First-principles data

Formula & Case & Functional & Remark & Result \\
\hline
body-centered cubic tungsten & V_W-mediated Pt_W diffusion, path: the lowest for long-range travel & RPBE & the same calculation in PBEsol missed its lab check & lowest principal value of the migration dipole tensor, P_saddle − ⟨P_ground⟩ with the ground state averaged over its orientations (positive when it dilates the lattice) -3.2 eV; middle principal value of the elastic dipole difference between the transition state and the orientational average of the ground state, positive for expansion 4.1 eV; highest principal value of the activation elastic dipole tensor (saddle point minus orientation-averaged ground state, positive for expansion) 6.0 eV \\
Co(tmeda)(C2H4)Cl adsorbed on Co(0001) & tmeda: tetramethylethylenediamine & rev-vdW-DF2 & this method missed its lab check; a bond is so stretched that an adsorbate may be little more than its pieces; some starts fell apart, so it may be short-lived & formation energy relative to Co(s), CH₄(g), NH₃(g), HCl(g) and H₂(g) 5.27 eV \\